1. IrSi4P4 (P1): r2SCAN reflectance dip wavelength 700 nm, reflectance R(λ_dip) 21 %
2. zirconium telluride (ZrTe3) (P21/m): r²SCAN+rVV10 reflectance dip wavelength 480 nm, reflectance R(λ_dip) 34 %
3. SrPd4SbAs2 (P4/mmm): r2SCAN reflectance dip wavelength 570 nm, reflectance R(λ_dip) 44 %
4. La6Sb3P2Te (C2/m): r²SCAN+rVV10 reflectance dip wavelength 580 nm, reflectance R(λ_dip) 32 %
5. LaTc2Si2B (P4/mmm): r2SCAN reflectance dip wavelength 440 nm, reflectance R(λ_dip) 36 %
6. MgIrAs (Pnma): r2SCAN reflectance dip wavelength 570 nm, reflectance R(λ_dip) 39 %
7. ZrPd2Bi (P4/mmm): r2SCAN reflectance dip wavelength 520 nm, reflectance R(λ_dip) 48 %
8. Y-Ag-Bi compound YAgBi2 (P4/nmm): r²SCAN+rVV10 reflectance dip wavelength 530 nm, reflectance R(λ_dip) 52 %
9. magnesium palladium arsenide (Mg3Pd4As) (R-3m): r2SCAN reflectance dip wavelength 460 nm, reflectance R(λ_dip) 43 %
10. Y-Ni-In compound YNi2In3 (P6/mmm): r2SCAN reflectance dip wavelength 740 nm, reflectance R(λ_dip) 43 %
11. Ca2C2I (P-1): r2SCAN reflectance dip wavelength 580 nm, reflectance R(λ_dip) 11 %
12. ScAl3 (I4/mmm): r2SCAN reflectance dip wavelength 420 nm, reflectance R(λ_dip) 53 %